Within r2SCAN, the (101) surface plane of Sc5Zn4Al [P4/mmm] (13.0 Å film) is found to have an average nearest-neighbor distance of 2.838 Å, a z_max − z_min of the slab's atomic positions of 12.28 Å and a minimum nearest-neighbour distance of 2.766 Å.

Within SOGGA11, an Ag_Mg center (site 3 of 3) in ordered BaMg2Sn1.5Ge0.5 [C222] (1 in 12) (remark: doubtful: it includes the strain energy of another functional's geometry) is found to have a substitutional energy of 0.54 eV.

The (100) surface plane of Rh4Ni5 [I4/mmm] (7.7 Å film) was studied in r2SCAN, where its surface formation energy equals 2.47 J m-2.

RbKAuAs [Ama2] was studied in PBEsol, where its cell volume per atom equals 30.3 Å3/atom.

A (110) film of ordered NbW0.5Mo0.5 (about 9 Å thick, with Cr for the outermost Mo) was studied in PBEsol, where its work function equals 4.55 eV.

Within r2SCAN, a Pt_Cu⁰ center in MoPt9Cu2 [P4/mmm] (48-atom cell, from the pure elements) is found to have a formation enthalpy of 0.63 eV.

Within r2SCAN, the (110) surface plane of LaCu2SnSb [P4/nmm] (4.4 Å film) (remark: doubtful: the cells may differ in a second way, such as a distortion that only some of them made, so their differences needn't come from the stated change) is found to have a work function of 4.05 eV.

An O_i⁰ center in V6WO12 [R-3] (38-atom cell) was studied in LDA, where its DOS within ~0.4 eV of EF equals 0.601 states/eV per atom, its electron spin polarization in an energy window around EF equals 70.42 %, its cell spin magnetic moment equals 22.13 μ_B and its maximum site-projected spin moment equals 1.715 μ_B.

Within r2SCAN+SOC, an In_i⁰ center in Sr8In2P [P-1] (33-atom cell) is found to have a DOS within ~0.4 eV of EF of 0.768 states/eV per atom.

A Tl_Si center (site 3 of 3) in orthorhombic BaSi2 (1 in 16) was studied in r2SCAN, where its cell spin magnetic moment equals 1 μ_B and its maximum site-projected spin moment equals 0.121 μ_B.

Within HSE06, a neutral Ir vacancy in Y2IrNiAl [Imm2] (30-atom cell) is found to have a DOS within ~0.4 eV of EF of 0.566 states/eV per atom.

Within PBEsol, Ni3AuSn6 [R-3m] is found to have an elastic modulus C33 of 165.7 GPa, an elastic modulus C44 of 45.83 GPa, a Poisson's ratio νH in the Hill approximation of 0.319, a polycrystalline P-wave velocity of 4.108 km/s, a vt (polycrystal) of 2.118 km/s and an elastic-constant Debye temperature TD of 262.1 K.